{"compound": "chalcopyrite CdP₂Sn", "space_group": "I4̄2d, no. 122", "system": "carriers: electrons", "method": "full matrix elements in PBEsol, on HSE06's bands", "electron mobility from full matrix elements [cm²/(V s)]": 5900}